Simulation summary

compound & system & method & remark & result \\
\hline
aqueous cleavage of the Si-O bond of Si(CH3)3-OSi(OH)3 (a cluster model of a silylated oxide or low-k film) by HF with H3O⁺ & direct reaction with 1 M pre-associated etchant without forming an adduct, 3 extra explicit solvent waters & ωB97M-V/C-PCM//B3LYP-D4 & this method missed its lab check & Gibbs energy of the reactant complex relative to the separated reactants (25 °C) 27.0 kJ/mol; Gibbs energy of the transition state relative to the separated reactants (Si-F forms, Si-O breaks and 3 H transfers, 25 °C) 96.1 kJ/mol; Gibbs energy of the product complex relative to the separated reactants (25 °C) 15.0 kJ/mol \\
pristine molybdenum (110) substrate & surface Mo atom (bonded to 10 Mo, and to Si of the adsorbate; level with the adsorbate-free surface's top heavy atom) beside reacted SiF4 (split into F3Si (on Mo) and F (on Mo)), surface coverage 0.89 nm⁻² & PBEsol ΔSCF on r2SCAN+rVV10 geometries & its lab check passed, but had no case like this; other products may be lower & core-level Mo 3d5/2 binding energy (from the Fermi level, calibrated to one measured line) 227.49 eV; core-level Mo 3d5/2 binding-energy shift (relative to the substrate's own line) -0.41 eV \\